Calculated properties

compound; case; functional; remark; stable defect charge state q from VBM to CBM of Ge [e]
Ge dangling bond (backed by three O) with P in place of the Ge near the interface of GeO2 on Ge(001); 3.6 Å into the a-GeO₂ from interface 2; HSE06; "one site in one model; shallow levels aren't counted"; 0.00